NbB5O10 (P21/c, monoclinic) was studied in HSE, where its computed min. direct gap equals 5.20 eV and its bandgap calculated with spin–orbit coupling (SOC) equals 5.20 eV.
Zn3Ga2(SeO3)6 (P21/c, monoclinic) was studied in HSE, where its computed min. direct gap equals 5.65 eV and its bandgap calculated with spin–orbit coupling (SOC) equals 5.58 eV.
K3ScSb2 (Ibam) was studied in HSE, where its computed min. direct gap equals 1.68 eV, its bandgap calculated with spin–orbit coupling (SOC) equals 1.65 eV and its computed direct gap Eg,dir with spin-orbit coupling included equals 1.65 eV.
Within HSE, WOF3 (P212121, orthorhombic) is found to have a computed min. direct gap of 1.17 eV.
Within HSE, ZnBeSe2 (Pmc21) is found to have a computed min. direct gap of 3.47 eV and a bandgap calculated with spin–orbit coupling (SOC) of 3.39 eV.
La4AmN5 (I4, tetragonal) was studied in HSE, where its computed min. direct gap equals 0.66 eV.
Cs2Co(CO3)2 (C2/m) was studied in HSE, where its computed min. direct gap equals 4.57 eV.
Within HSE, Li2NpN2 (P-3m1, trigonal) is found to have a computed min. direct gap of 2.44 eV.